Compound & Space group & Functional & DOS near E_F (about ±0.2 eV) [states/eV per atom] & Intraband plasma frequency ω_p (isotropic average) [eV] & Unscreened plasma energy in the basal plane [eV] & c-axis Drude plasma frequency [eV] & Direction-averaged ρλ [10⁻¹⁶ Ω m²] & Resistivity–mean free path product in the basal plane [10⁻¹⁶ Ω m²] \\
\hline
Ni2In3 & P-3m1 & r2SCAN & 0.332 & 5.162 & 5.534 & 4.323 & 14.70 & 13.02 \\